DFT results

## Al at Hf's lattice site in an m-HfO2(010) stack between TiN(001) electrodes, excess O 3.7 nm⁻², within the monoclinic HfO2 layer, d = 8.4 Å from the electrode's outermost plane, interface 1, 7 O neighbours, 9.4×10¹³ cm^-2
LAK results
remark: one site in one model
charge state adopted at the electrode's Fermi energy: -1 e
number of electrons the electrode gains from the defect, from Bader analysis: -0.48
qB(Al), the net Bader charge: 2.60 e

## N replacing O in a stack of amorphous HfO2 and amorphous SiO2 between TiN(001) electrodes, O excess 1.7 nm⁻², 5.0 Å from the electrode's outer plane at interface 1 (with the amorphous HfO2), in the amorphous HfO2, at a site bonded to 4 Hf, 8.6×10¹³ per cm²
DFT (r2SCAN) results
remark: one site in one model
charge state adopted at the electrode's Fermi energy: -1 e
number of electrons the electrode gains from the defect, from Bader analysis: -0.43
qB(N), the net Bader charge: -1.77 e
nearest-neighbor distance of the N atom, to Hf: 2.170 Å